DFT results

Formula	System	Method	Remark	¹⁷O NMR quadrupolar coupling parameter C_Q [MHz]
amorphous form of InGaZnO4	O atom (bonded to 2 In and 1 Ga; 1.55 Å from the defect) at interstitial H (charge +1; as a hydroxyl; nearest metals In at 2.5 Å, Ga at 2.5 Å, Zn at 2.5 Å, In at 2.5 Å and In at 3.0 Å)	HSE06 on r²SCAN geometries	such values missed their lab check; a learned potential made the glass	-2.63